First-principles data

PBE predicts that HfTi3O8 (Immm) (-1% uniaxial strain along [010]) has a total energy per atom referenced to zero strain of 1.438 meV atom⁻¹ and a σ (uniaxial, tension positive) of -3.930 GPa.

GFN1-xTB (tight binding) gives GaInP$_2$ (P3m1, No. 156) (+2.4% (0001) biaxial strain) a total energy per atom referenced to zero strain of 11.73 meV atom⁻¹ and a mean in-plane stress (negative in compression) of 3.139 GPa.

PBE gives Co$_2$NiSi$_2$V (Pmc2$_1$, No. 26) (+2.4% (001) biaxial strain) (remark: doubtful) a total energy per atom referenced to zero strain of 10.81 meV atom⁻¹.

MACE-MPA-0 (machine-learned potential) gives AgCu$_4$ (C2/m, No. 12) (-1% (100) biaxial strain) a total energy per atom referenced to zero strain of 1.077 meV atom⁻¹ and a mean in-plane stress (negative in compression) of -1.341 GPa.